| Compound | Case | Method | Remark | Result |
|---|---|---|---|---|
| B interstitial in a-Ni$_{60}$Nb$_{40}$ | geometry-optimized from the largest cavities, site average | DFT-r2SCAN | a learned potential made the glass | Bader charge of B (at the easiest hop's saddle) -0.62 e; Bader volume of B (at the easiest hop's saddle) 9.3 Å³; magnetic moment of B (at the easiest hop's saddle) 0 μB; distance from B to its nearest atom (at the easiest hop's saddle) 1.96 Å |
| h-boron nitride | nitrogen-on-boron antisite defect next to an oxygen-for-nitrogen substitution, at the measured lattice, charge -1, atom: B with 1 O at 1.37 Å and 2 N at 1.45 Å, 1.4 Å from the defect | DFT-r2SCAN | - | Bader charge of B (ground state) 2.27 e; change in the Bader charge of B (from the perfect crystal) 0.05 e |